First-principles data

ZnO(0001) (wurtzite, hydroxylated, 5.6 bridging OH/nm²), surface Zn atom (bonded to 3 O, and to N of the adsorbate; 1.1 Å below the adsorbate-free surface's top heavy atom) beside the adsorbed product of the step O-H* + Zr(NMe2)4 → O-Zr(NMe2)3* + HNMe2, areal coverage of 0.92 per square nanometer by PBEsol ΔSCF on r2SCAN+rVV10 geometries (remark: its lab check passed, but had no case like this; the slab has an unscreened polarization field; the slab's own field lowers the top's lines by roughly 0.2 eV against the substrate's; the product may have lower forms) => Zn 2p3/2 binding energy shift relative to the substrate peak 0.10 eV
clean surface of InGaZnO4 in the amorphous phase, surface Zn atom (bonded to 3 O, and to N of the adsorbate; 1.6 Å below the adsorbate-free surface's top heavy atom) beside intact adsorbed HNMe2, areal coverage of 0.86 per square nanometer by r2SCAN ΔSCF on r2SCAN+rVV10 geometries (remark: its lab check passed, but had no case like this; one small patch, and a learned potential made the glass) => Zn 2p3/2 binding energy shift relative to the substrate peak 0.17 eV, Zn 2p3/2 core-level shift excluding final-state screening, relative to the same line of the substrate 0.11 eV, final-state contribution to the Zn 2p3/2 core-level shift relative to the substrate peak 0.06 eV